Relaxed structures from a DFT study of these cases:
- RuO4 adsorbed on a full inhibitor layer of 1-octanethiol (bound by OctSH → C8H17S* + ½ H2; 5.6 per nm²) on bare TiN(100)
- the reaction [C8H17S]* + RuO4 → [C8H17S]ORuO3* at a full inhibitor layer of 1-octanethiol (bound by OctSH → C8H17S* + ½ H2; 5.6 per nm²) on bare TiN(100)
- the reaction RuO4 → RuO3* + O* at a full inhibitor layer of 1-octanethiol (bound by OctSH → C8H17S* + ½ H2; 5.6 per nm²) on bare TiN(100)
- RuO4 adsorbed on a full inhibitor layer of 1-octanethiol (bound by OctSH → C8H17S* + ½ H2; 5.6 per nm²), less one molecule per cell, on bare TiN(100)
- the reaction RuO4 → RuO3* + O* at a full inhibitor layer of 1-octanethiol (bound by OctSH → C8H17S* + ½ H2; 5.6 per nm²), less one molecule per cell, on bare TiN(100)

They can include metastable forms and reference structures, such as a clean host or a free molecule. Learned potentials proposed many of the starting structures, and made any amorphous part.

A slab (C80H170N80O4RuS10Ti80), relaxed in r2SCAN+rVV10 with the first 80 atoms held:
425
Lattice="13.3585 0 0 0 13.3585 0 0 0 35" pbc="T T F"
N 0 0 6
N 6.679 0 6
Ti 4.676 0.668 6
Ti 11.355 0.668 6
N 2.672 1.336 6
N 9.351 1.336 6
Ti 0.668 2.004 6
Ti 7.347 2.004 6
N 5.343 2.672 6
N 12.023 2.672 6
Ti 3.34 3.34 6
Ti 10.019 3.34 6
N 1.336 4.008 6
N 8.015 4.008 6
Ti 6.011 4.676 6
Ti 12.691 4.676 6
N 4.008 5.343 6
N 10.687 5.343 6
Ti 2.004 6.011 6
Ti 8.683 6.011 6
N 0 6.679 6
N 6.679 6.679 6
Ti 4.676 7.347 6
Ti 11.355 7.347 6
N 2.672 8.015 6
N 9.351 8.015 6
Ti 0.668 8.683 6
Ti 7.347 8.683 6
N 5.343 9.351 6
N 12.023 9.351 6
Ti 3.34 10.019 6
Ti 10.019 10.019 6
N 1.336 10.687 6
N 8.015 10.687 6
Ti 6.011 11.355 6
Ti 12.691 11.355 6
N 4.008 12.023 6
N 10.687 12.023 6
Ti 2.004 12.691 6
Ti 8.683 12.691 6
Ti 0 0 8.112
Ti 6.679 0 8.112
N 4.676 0.668 8.112
N 11.355 0.668 8.112
Ti 2.672 1.336 8.112
Ti 9.351 1.336 8.112
N 0.668 2.004 8.112
N 7.347 2.004 8.112
Ti 5.343 2.672 8.112
Ti 12.023 2.672 8.112
N 3.34 3.34 8.112
N 10.019 3.34 8.112
Ti 1.336 4.008 8.112
Ti 8.015 4.008 8.112
N 6.011 4.676 8.112
N 12.691 4.676 8.112
Ti 4.008 5.343 8.112
Ti 10.687 5.343 8.112
N 2.004 6.011 8.112
N 8.683 6.011 8.112
Ti 0 6.679 8.112
Ti 6.679 6.679 8.112
N 4.676 7.347 8.112
N 11.355 7.347 8.112
Ti 2.672 8.015 8.112
Ti 9.351 8.015 8.112
N 0.668 8.683 8.112
N 7.347 8.683 8.112
Ti 5.343 9.351 8.112
Ti 12.023 9.351 8.112
N 3.34 10.019 8.112
N 10.019 10.019 8.112
Ti 1.336 10.687 8.112
Ti 8.015 10.687 8.112
N 6.011 11.355 8.112
N 12.691 11.355 8.112
Ti 4.008 12.023 8.112
Ti 10.687 12.023 8.112
N 2.004 12.691 8.112
N 8.683 12.691 8.112
Ti 4.663 0.662 10.236
Ti 11.366 0.673 10.222
Ti 0.655 1.996 10.235
Ti 7.357 2.01 10.223
Ti 3.352 3.345 10.225
Ti 10.004 3.334 10.236
Ti 5.998 4.67 10.236
Ti 12.702 4.68 10.222
Ti 1.991 6.004 10.235
Ti 8.693 6.018 10.222
Ti 11.341 7.34 10.235
Ti 4.687 7.353 10.225
Ti 0.68 8.688 10.223
Ti 7.333 8.678 10.236
Ti 3.327 10.013 10.236
Ti 10.029 10.025 10.221
Ti 12.677 11.347 10.235
Ti 6.022 11.361 10.224
Ti 2.016 12.695 10.223
Ti 8.668 12.685 10.236
N 6.673 0.01 10.271
N 2.666 1.344 10.269
N 9.354 1.327 10.266
N 5.347 2.663 10.267
N 12.016 2.68 10.268
N 1.34 3.997 10.267
N 8.008 4.017 10.271
N 10.69 5.334 10.266
N 4.001 5.352 10.269
N 6.682 6.671 10.267
N 13.352 6.687 10.268
N 2.676 8.005 10.267
N 9.344 8.024 10.269
N 12.026 9.34 10.266
N 5.337 9.361 10.271
N 1.33 10.695 10.268
N 8.018 10.678 10.266
N 4.011 12.014 10.267
N 10.68 12.032 10.268
N 0.004 13.348 10.266
N 10.08 10.048 12.248
N 4.61 0.634 12.298
N 11.415 0.696 12.251
N 0.597 1.965 12.287
N 7.407 2.034 12.254
N 9.95 3.304 12.292
N 3.4 3.369 12.259
N 5.945 4.642 12.297
N 12.751 4.703 12.254
N 1.934 5.973 12.288
N 8.743 6.041 12.251
N 11.285 7.31 12.29
N 4.735 7.378 12.261
N 7.28 8.65 12.295
N 0.728 8.711 12.255
N 3.272 9.983 12.294
N 12.62 11.317 12.288
N 6.072 11.386 12.257
N 2.064 12.719 12.257
N 8.615 12.657 12.293
Ti 6.668 0.029 12.377
Ti 9.364 1.317 12.377
Ti 2.664 1.357 12.376
Ti 5.356 2.654 12.383
Ti 12.012 2.694 12.374
Ti 1.349 3.983 12.375
Ti 8.004 4.035 12.375
Ti 10.7 5.323 12.376
Ti 3.999 5.367 12.377
Ti 6.692 6.664 12.381
Ti 13.348 6.701 12.374
Ti 2.684 7.992 12.378
Ti 9.34 8.041 12.373
Ti 12.036 9.329 12.375
Ti 5.334 9.378 12.377
Ti 1.327 10.708 12.374
Ti 8.028 10.671 12.378
Ti 4.02 12.003 12.381
Ti 10.677 12.047 12.374
Ti 0.013 13.335 12.375
S 10.248 0.165 14.501
S 6.242 1.527 14.52
S 2.209 2.784 14.501
S 11.575 4.155 14.502
S 7.579 5.536 14.511
S 3.54 6.802 14.509
S 12.909 8.151 14.501
S 8.918 9.538 14.5
S 4.888 10.85 14.515
S 0.882 12.147 14.5
H 0.255 1.496 15.114
H 1.589 5.504 15.106
H 10.945 6.899 15.149
H 2.931 9.582 15.145
H 12.28 10.881 15.137
H 4.29 0.292 15.228
H 9.612 2.908 15.166
H 5.634 4.299 15.236
H 6.971 8.298 15.214
H 8.295 12.278 15.195
C 0.936 2.169 15.648
C 2.268 6.172 15.649
C 4.99 0.974 15.723
C 10.309 3.582 15.678
C 6.327 4.997 15.718
C 11.641 7.568 15.668
C 7.663 8.994 15.7
C 3.622 10.247 15.676
C 12.971 11.551 15.66
C 8.991 12.964 15.692
H 8.422 0.491 15.985
H 4.426 1.861 16.02
H 0.352 3.037 15.96
H 9.743 4.465 15.981
H 5.755 5.886 15.995
H 1.681 7.034 15.973
H 11.074 8.449 15.977
H 7.09 9.881 15.98
H 3.048 11.118 15.999
H 12.398 12.428 15.971
H 2.096 0.576 16.5
H 11.45 1.985 16.548
H 3.453 4.585 16.478
H 12.779 5.964 16.529
H 4.823 8.67 16.502
H 0.763 9.953 16.516
H 7.482 3.44 16.642
H 8.821 7.435 16.613
H 10.147 11.388 16.582
H 6.179 12.773 16.595
C 1.575 1.476 16.841
C 2.907 5.465 16.834
C 5.642 0.309 16.927
C 10.954 2.904 16.877
C 6.987 4.371 16.937
C 12.28 6.879 16.864
C 8.323 8.362 16.915
C 4.261 9.539 16.86
C 0.253 10.861 16.854
C 9.647 12.31 16.898
H 2.337 2.138 17.268
H 11.738 3.561 17.275
H 7.773 5.046 17.3
H 3.647 6.134 17.286
H 13.06 7.532 17.274
H 9.106 9.036 17.284
H 4.987 10.215 17.329
H 1.024 11.519 17.273
H 10.43 12.977 17.281
H 6.39 0.991 17.352
H 2.516 8.416 17.449
H 13.17 0.434 17.529
H 1.159 4.366 17.473
H 9.183 1.915 17.62
H 10.503 5.882 17.581
H 11.841 9.842 17.557
H 3.881 12.613 17.578
H 5.234 3.4 17.742
H 6.573 7.376 17.701
H 7.895 11.312 17.666
C 0.57 1.119 17.93
C 1.897 5.057 17.9
C 3.242 9.101 17.905
C 9.961 2.596 17.991
C 11.279 6.557 17.967
C 7.339 8.084 18.043
C 12.61 10.52 17.951
C 8.662 12.012 18.022
C 4.632 13.29 18.005
C 6.006 4.106 18.073
H 0.028 2.023 18.231
H 1.331 5.942 18.214
H 2.666 9.972 18.237
H 4.085 0.827 18.324
H 9.443 3.518 18.278
H 5.48 5.037 18.32
H 10.76 7.476 18.261
H 6.805 9.009 18.296
H 12.082 11.431 18.253
H 8.129 12.932 18.29
H 3.079 3.509 18.831
H 4.464 7.564 18.796
H 11.122 1.053 18.947
H 12.43 5 18.915
H 0.413 8.963 18.885
H 5.863 11.765 18.893
H 1.748 12.935 18.87
H 9.846 10.509 19.009
H 7.165 2.61 19.101
C 2.55 4.425 19.123
H 8.512 6.591 19.056
C 3.884 8.438 19.116
C 1.225 0.497 19.157
C 10.626 1.992 19.221
C 11.934 5.937 19.194
C 13.266 9.892 19.174
C 5.272 12.629 19.22
C 6.689 3.573 19.325
C 8.017 7.54 19.293
C 9.337 11.446 19.264
H 2.003 1.177 19.527
H 3.323 5.104 19.502
H 12.732 6.605 19.546
H 0.699 10.563 19.536
H 11.426 2.665 19.558
H 7.506 4.255 19.602
H 8.817 8.229 19.595
H 4.611 9.132 19.557
H 10.127 12.138 19.588
H 5.987 13.326 19.678
H 2.153 7.325 19.766
H 3.531 11.507 19.795
H 0.789 3.436 19.879
H 12.817 12.89 19.921
H 8.86 1.075 20.046
H 10.159 5.015 19.996
H 11.499 8.944 19.963
H 7.596 10.506 20.101
C 1.569 4.117 20.246
H 6.264 6.65 20.164
C 2.886 8.026 20.189
C 0.25 0.2 20.287
H 4.943 2.726 20.264
C 10.964 5.68 20.339
C 12.297 9.613 20.315
C 4.263 12.178 20.268
C 9.666 1.746 20.376
C 8.379 11.205 20.421
C 5.758 3.414 20.519
H 1.049 5.042 20.523
C 7.065 7.338 20.462
H 2.311 8.907 20.494
H 13.103 1.129 20.578
H 9.178 2.69 20.644
H 10.477 6.622 20.616
H 11.801 10.547 20.601
H 3.692 13.044 20.622
H 5.281 4.38 20.733
H 6.571 8.29 20.696
H 7.861 12.14 20.666
H 4.027 6.462 21.142
H 5.516 10.642 21.11
H 2.69 2.562 21.241
H 1.388 11.995 21.233
H 12.092 4.12 21.302
H 0.076 8.049 21.263
H 10.804 0.201 21.351
C 3.536 7.404 21.418
H 9.537 9.704 21.436
C 2.216 3.521 21.489
H 8.212 5.836 21.483
C 12.962 8.999 21.54
C 4.89 11.471 21.462
C 0.903 12.937 21.514
C 10.335 1.157 21.61
H 6.87 1.913 21.585
C 11.625 5.075 21.57
C 7.747 6.802 21.712
C 9.054 10.66 21.672
C 6.471 2.918 21.77
H 3.03 4.176 21.824
H 4.338 8.063 21.769
H 1.709 0.234 21.87
H 11.156 1.817 21.924
H 12.445 5.729 21.895
H 0.419 9.655 21.873
H 7.344 3.557 21.961
H 8.569 7.473 21.996
H 3.193 10.243 21.951
H 9.864 11.338 21.973
H 5.567 12.164 21.979
H 1.744 6.512 22.2
H 0.406 2.683 22.284
H 12.467 12.05 22.294
H 8.544 0.322 22.449
H 9.829 4.233 22.39
H 11.171 8.138 22.351
H 7.275 9.814 22.516
C 3.865 10.946 22.458
C 1.23 3.32 22.633
H 5.964 5.993 22.584
C 2.558 7.156 22.558
C 10.662 4.862 22.73
C 11.999 8.769 22.697
C 13.285 12.686 22.655
C 9.377 0.957 22.776
H 4.716 2.266 22.833
H 2.089 8.106 22.833
C 8.095 10.465 22.839
H 3.241 11.778 22.791
H 12.821 0.278 22.942
H 0.777 4.285 22.882
C 6.798 6.635 22.889
H 8.931 1.921 23.039
C 5.595 2.894 23.014
H 10.217 5.824 23.006
H 11.549 9.725 22.984
H 6.353 7.607 23.132
H 7.631 11.426 23.091
H 5.215 3.906 23.201
H 5.052 9.379 23.386
H 3.659 5.571 23.554
H 1.016 11.081 23.635
H 2.289 1.732 23.661
H 11.747 3.26 23.715
H 13.094 7.162 23.667
C 4.492 10.273 23.67
C 3.197 6.533 23.79
H 10.472 12.734 23.783
C 1.852 2.709 23.879
H 7.912 5.085 23.913
C 12.649 8.129 23.916
H 9.199 8.903 23.863
C 0.571 12.05 23.877
C 10.027 0.347 24.009
C 11.307 4.231 23.955
O 4.035 0.179 24.146
H 6.619 1.344 24.138
C 7.461 6.056 24.129
C 8.751 9.876 24.079
C 6.329 2.392 24.249
H 3.977 7.18 24.197
H 5.198 10.942 24.169
H 2.651 3.341 24.276
H 0.086 8.762 24.317
H 1.369 12.682 24.272
H 10.823 0.99 24.394
H 7.239 2.969 24.431
H 12.106 4.863 24.35
H 3.738 9.977 24.402
H 8.254 6.712 24.497
H 9.544 10.528 24.455
H 2.461 6.361 24.578
H 1.112 2.576 24.671
H 11.922 7.966 24.714
H 13.205 11.893 24.678
H 9.299 0.203 24.81
H 10.578 4.078 24.754
H 6.742 5.916 24.939
H 8.025 9.741 24.884
H 5.707 2.477 25.143
Ru 4.166 13.284 25.823
O 5.737 12.773 26.196
O 3.05 12.098 26.288
O 3.817 1.373 26.629

A slab (C80H170N80O4RuS10Ti80), relaxed in r2SCAN+rVV10 with the first 80 atoms held:
425
Lattice="13.3585 0 0 0 13.3585 0 0 0 35" pbc="T T F"
N 0 0 6
N 6.679 0 6
Ti 4.676 0.668 6
Ti 11.355 0.668 6
N 2.672 1.336 6
N 9.351 1.336 6
Ti 0.668 2.004 6
Ti 7.347 2.004 6
N 5.343 2.672 6
N 12.023 2.672 6
Ti 3.34 3.34 6
Ti 10.019 3.34 6
N 1.336 4.008 6
N 8.015 4.008 6
Ti 6.011 4.676 6
Ti 12.691 4.676 6
N 4.008 5.343 6
N 10.687 5.343 6
Ti 2.004 6.011 6
Ti 8.683 6.011 6
N 0 6.679 6
N 6.679 6.679 6
Ti 4.676 7.347 6
Ti 11.355 7.347 6
N 2.672 8.015 6
N 9.351 8.015 6
Ti 0.668 8.683 6
Ti 7.347 8.683 6
N 5.343 9.351 6
N 12.023 9.351 6
Ti 3.34 10.019 6
Ti 10.019 10.019 6
N 1.336 10.687 6
N 8.015 10.687 6
Ti 6.011 11.355 6
Ti 12.691 11.355 6
N 4.008 12.023 6
N 10.687 12.023 6
Ti 2.004 12.691 6
Ti 8.683 12.691 6
Ti 0 0 8.112
Ti 6.679 0 8.112
N 4.676 0.668 8.112
N 11.355 0.668 8.112
Ti 2.672 1.336 8.112
Ti 9.351 1.336 8.112
N 0.668 2.004 8.112
N 7.347 2.004 8.112
Ti 5.343 2.672 8.112
Ti 12.023 2.672 8.112
N 3.34 3.34 8.112
N 10.019 3.34 8.112
Ti 1.336 4.008 8.112
Ti 8.015 4.008 8.112
N 6.011 4.676 8.112
N 12.691 4.676 8.112
Ti 4.008 5.343 8.112
Ti 10.687 5.343 8.112
N 2.004 6.011 8.112
N 8.683 6.011 8.112
Ti 0 6.679 8.112
Ti 6.679 6.679 8.112
N 4.676 7.347 8.112
N 11.355 7.347 8.112
Ti 2.672 8.015 8.112
Ti 9.351 8.015 8.112
N 0.668 8.683 8.112
N 7.347 8.683 8.112
Ti 5.343 9.351 8.112
Ti 12.023 9.351 8.112
N 3.34 10.019 8.112
N 10.019 10.019 8.112
Ti 1.336 10.687 8.112
Ti 8.015 10.687 8.112
N 6.011 11.355 8.112
N 12.691 11.355 8.112
Ti 4.008 12.023 8.112
Ti 10.687 12.023 8.112
N 2.004 12.691 8.112
N 8.683 12.691 8.112
Ti 4.663 0.662 10.236
Ti 11.366 0.673 10.221
Ti 0.655 1.996 10.235
Ti 7.357 2.01 10.223
Ti 3.352 3.345 10.224
Ti 10.004 3.334 10.235
Ti 5.998 4.67 10.236
Ti 12.702 4.68 10.222
Ti 1.991 6.004 10.235
Ti 8.693 6.018 10.222
Ti 11.341 7.34 10.235
Ti 4.687 7.353 10.225
Ti 0.68 8.688 10.222
Ti 7.333 8.678 10.236
Ti 3.327 10.013 10.236
Ti 10.03 10.025 10.221
Ti 12.677 11.347 10.235
Ti 6.022 11.361 10.224
Ti 2.016 12.695 10.223
Ti 8.669 12.685 10.236
N 6.673 0.01 10.271
N 2.666 1.344 10.268
N 9.354 1.327 10.266
N 5.347 2.663 10.267
N 12.016 2.68 10.268
N 1.34 3.997 10.267
N 8.008 4.017 10.27
N 10.69 5.334 10.266
N 4.001 5.352 10.269
N 6.682 6.671 10.267
N 13.352 6.687 10.268
N 2.676 8.005 10.267
N 9.344 8.025 10.269
N 12.026 9.341 10.266
N 5.337 9.361 10.27
N 1.33 10.695 10.268
N 8.018 10.678 10.266
N 4.011 12.014 10.267
N 10.68 12.032 10.268
N 0.004 13.348 10.266
N 10.08 10.048 12.249
N 4.61 0.634 12.297
N 11.415 0.696 12.251
N 0.597 1.965 12.286
N 7.408 2.034 12.253
N 9.95 3.304 12.292
N 3.4 3.369 12.26
N 5.945 4.642 12.296
N 12.751 4.703 12.254
N 1.934 5.973 12.288
N 8.744 6.042 12.25
N 11.286 7.311 12.29
N 4.736 7.378 12.261
N 0.729 8.711 12.255
N 7.281 8.65 12.295
N 3.272 9.983 12.293
N 12.62 11.317 12.288
N 6.072 11.386 12.257
N 2.065 12.719 12.257
N 8.616 12.657 12.294
Ti 6.668 0.029 12.376
Ti 9.364 1.317 12.378
Ti 2.664 1.357 12.376
Ti 5.356 2.655 12.382
Ti 12.011 2.695 12.374
Ti 1.349 3.983 12.375
Ti 8.004 4.035 12.375
Ti 10.7 5.323 12.377
Ti 3.999 5.367 12.377
Ti 6.692 6.664 12.38
Ti 13.348 6.701 12.374
Ti 2.684 7.993 12.378
Ti 9.341 8.042 12.374
Ti 12.036 9.329 12.375
Ti 5.334 9.378 12.377
Ti 1.327 10.708 12.375
Ti 8.028 10.671 12.378
Ti 4.02 12.004 12.381
Ti 10.676 12.047 12.374
Ti 0.013 13.335 12.374
S 10.248 0.165 14.503
S 6.242 1.527 14.516
S 2.207 2.781 14.501
S 11.577 4.157 14.503
S 7.58 5.536 14.507
S 3.54 6.802 14.507
S 12.911 8.152 14.501
S 8.918 9.535 14.502
S 4.889 10.848 14.515
S 0.882 12.144 14.499
H 0.252 1.492 15.111
H 1.587 5.507 15.101
H 2.93 9.582 15.144
H 12.281 10.878 15.137
H 4.29 0.289 15.217
H 9.615 2.911 15.172
H 5.634 4.297 15.224
H 10.947 6.9 15.155
H 6.971 8.293 15.213
H 8.295 12.278 15.196
C 0.933 2.165 15.646
C 2.266 6.172 15.645
C 4.988 0.972 15.714
C 10.313 3.585 15.682
C 6.327 4.993 15.71
C 11.644 7.57 15.671
C 7.663 8.989 15.701
C 3.622 10.246 15.675
C 12.971 11.55 15.66
C 8.991 12.963 15.693
H 8.422 0.491 15.986
H 4.422 1.858 16.011
H 0.35 3.033 15.959
H 9.748 4.469 15.985
H 5.755 5.88 15.991
H 1.682 7.035 15.971
H 11.078 8.452 15.98
H 7.09 9.875 15.982
H 3.05 11.118 16
H 12.398 12.427 15.969
H 2.09 0.568 16.498
H 3.447 4.58 16.472
H 12.783 5.967 16.532
H 4.817 8.664 16.501
H 0.759 9.951 16.519
H 11.454 1.988 16.553
H 7.488 3.434 16.624
H 8.823 7.429 16.612
H 10.145 11.387 16.583
H 6.175 12.769 16.587
C 1.57 1.469 16.84
C 2.904 5.461 16.829
C 5.639 0.307 16.917
C 10.959 2.908 16.881
C 6.987 4.36 16.925
C 12.286 6.883 16.867
C 8.322 8.354 16.915
C 4.26 9.536 16.859
C 0.252 10.861 16.856
C 9.645 12.309 16.9
H 6.39 0.987 17.34
H 2.334 2.13 17.266
H 11.743 3.564 17.278
H 7.768 5.035 17.297
H 3.646 6.128 17.282
H 13.067 7.537 17.274
H 9.102 9.028 17.289
H 4.989 10.209 17.327
H 1.025 11.519 17.271
H 10.427 12.976 17.284
H 2.506 8.425 17.45
H 13.164 0.429 17.53
H 1.151 4.369 17.467
H 9.188 1.919 17.625
H 10.511 5.888 17.593
H 11.838 9.849 17.564
H 3.877 12.616 17.574
H 5.235 3.372 17.712
H 6.572 7.362 17.695
H 7.891 11.31 17.663
C 0.565 1.113 17.93
C 1.892 5.055 17.895
C 3.239 9.103 17.906
C 9.966 2.6 17.996
C 11.289 6.563 17.975
C 7.337 8.069 18.042
C 12.609 10.527 17.955
C 8.658 12.01 18.021
C 4.631 13.293 17.998
C 6.003 4.079 18.054
H 0.026 2.018 18.23
H 1.332 5.941 18.213
H 2.672 9.978 18.241
H 4.087 0.832 18.315
H 9.448 3.522 18.282
H 5.47 5.005 18.307
H 10.771 7.483 18.27
H 6.801 8.992 18.297
H 12.083 11.441 18.254
H 8.125 12.93 18.289
H 3.075 3.503 18.816
H 4.444 7.548 18.789
H 12.444 5.008 18.917
H 0.41 8.972 18.894
H 5.851 11.761 18.888
H 1.742 12.928 18.868
H 11.127 1.057 18.954
H 8.514 6.575 19.048
H 9.838 10.504 19.011
H 7.176 2.586 19.07
C 2.547 4.417 19.114
C 3.879 8.431 19.113
C 1.223 0.492 19.156
C 10.63 1.996 19.227
C 11.948 5.944 19.2
C 13.265 9.903 19.181
C 5.273 12.635 19.212
C 6.682 3.537 19.303
C 8.014 7.521 19.29
C 9.33 11.442 19.265
H 2.004 1.171 19.521
H 3.322 5.094 19.493
H 12.747 6.612 19.549
H 4.619 9.114 19.548
H 0.699 10.573 19.54
H 11.428 2.669 19.566
H 7.485 4.227 19.599
H 8.81 8.213 19.598
H 10.12 12.132 19.59
H 6 13.328 19.657
H 2.128 7.354 19.772
H 3.515 11.552 19.809
H 0.789 3.425 19.874
H 12.821 12.882 19.936
H 8.863 1.076 20.047
H 10.179 5.017 20.006
H 11.496 8.961 19.971
H 7.584 10.505 20.099
H 4.944 2.641 20.21
C 1.572 4.103 20.24
H 6.263 6.615 20.153
C 2.881 8.034 20.192
C 0.252 0.199 20.293
C 10.983 5.684 20.348
C 12.295 9.629 20.322
C 4.267 12.207 20.272
C 9.667 1.748 20.379
C 8.368 11.202 20.42
C 5.74 3.347 20.483
H 1.056 5.025 20.531
C 7.06 7.307 20.456
H 2.332 8.927 20.511
H 13.103 1.127 20.579
H 9.177 2.691 20.647
H 10.494 6.625 20.627
H 11.8 10.565 20.606
H 3.72 13.086 20.631
H 5.237 4.299 20.698
H 6.56 8.254 20.694
H 7.853 12.14 20.663
H 3.996 6.438 21.123
H 5.462 10.618 21.097
H 2.718 2.546 21.201
H 1.403 12.005 21.244
H 12.119 4.126 21.307
H 0.071 8.067 21.274
H 10.806 0.204 21.358
C 3.529 7.389 21.41
H 9.521 9.699 21.439
C 2.233 3.494 21.47
H 8.224 5.811 21.47
C 12.958 9.017 21.549
C 4.893 11.485 21.456
C 0.918 12.949 21.52
C 10.333 1.159 21.616
H 6.888 1.873 21.55
C 11.648 5.079 21.576
C 6.444 2.858 21.74
C 7.743 6.768 21.704
C 9.039 10.656 21.674
H 3.041 4.154 21.808
H 4.349 8.027 21.756
H 1.726 0.252 21.859
H 11.149 1.82 21.936
H 12.466 5.735 21.903
H 0.415 9.673 21.881
H 5.625 12.144 21.941
H 7.286 3.529 21.962
H 8.553 7.449 21.999
H 3.112 10.41 22.003
H 9.849 11.334 21.976
H 1.729 6.527 22.206
H 0.445 2.615 22.273
H 12.492 12.069 22.329
H 8.54 0.312 22.442
H 9.857 4.225 22.396
H 11.168 8.155 22.363
H 7.255 9.816 22.516
C 3.873 11.032 22.492
C 1.265 3.258 22.621
H 5.975 5.915 22.566
C 2.557 7.155 22.558
C 10.686 4.86 22.736
C 11.995 8.79 22.706
C 13.315 12.707 22.676
C 9.368 0.951 22.776
H 4.707 2.098 22.76
H 2.109 8.113 22.842
C 8.076 10.466 22.838
H 0.8 4.211 22.895
C 6.791 6.578 22.876
H 3.349 11.909 22.879
H 12.854 0.301 22.962
H 8.915 1.912 23.04
C 5.539 2.781 22.961
H 10.235 5.819 23.012
H 11.541 9.745 22.989
H 5.089 3.766 23.13
H 6.323 7.539 23.118
H 7.616 11.428 23.091
H 4.932 9.322 23.312
H 3.644 5.549 23.537
H 2.374 1.672 23.613
C 4.493 10.264 23.649
H 1.049 11.103 23.649
H 11.779 3.264 23.722
H 13.088 7.187 23.683
C 1.915 2.635 23.847
C 3.197 6.515 23.782
H 10.471 12.732 23.781
H 7.942 5.056 23.903
C 12.647 8.157 23.927
H 9.175 8.904 23.871
C 0.614 12.075 23.894
C 10.012 0.338 24.011
C 11.336 4.234 23.961
H 6.642 1.312 24.119
C 7.463 6.014 24.119
C 8.727 9.879 24.082
H 5.299 10.836 24.113
C 6.269 2.335 24.219
H 2.703 3.279 24.246
H 3.988 7.149 24.189
H 0.087 8.791 24.32
H 1.422 12.704 24.278
H 10.797 0.987 24.41
H 7.126 2.98 24.429
H 12.133 4.87 24.353
H 3.757 10.032 24.422
H 8.235 6.691 24.492
H 9.519 10.532 24.459
H 1.188 2.469 24.645
H 2.463 6.349 24.574
O 3.982 0.057 24.738
H 11.923 8.002 24.729
H 13.253 11.925 24.701
H 9.277 0.177 24.802
H 10.61 4.08 24.762
H 6.744 5.852 24.924
H 7.999 9.75 24.885
H 5.614 2.37 25.091
O 6.409 12.485 25.709
Ru 4.827 12.932 26.131
O 4.035 11.614 26.839
O 4.871 0.858 27.23
